Simulation summary

Q: What does GW (G0W0 from HSE06) give for SnGa4As2Se (I-42m)?
A: The computed energy gap is 1.11 eV.